Calculations on Sr2LuBiO6 [C2/m] (+1.6% biaxial strain in the (010) plane) with r²SCAN yield a calculated smallest direct gap of 2.440 eV.